wurtzite AlN, B<sub>Al</sub>-Ge<sub>Al</sub> complex, q = +1, point group Cs
functional: HSE06 at r2SCAN's lattice
mean separation of the defect's boron atom from 3 neighbouring nitrogen atoms: 1.644 Å